Simulation summary

Compound	Space group	Functional	Remark	Result
Y3Ag2	I4/mmm	r²SCAN	-	average volume of yttrium atoms by Bader partitioning 21.1 Å3; average volume of silver atoms by Bader partitioning 31.9 Å3
Na2TmSbS4	P2/m	HSE	4f levels left out	calculated direct gap Eg^dir 2.28 eV; calculated Eg (with SOC) 2.07 eV; calculated Eg^dir (with SOC) 2.23 eV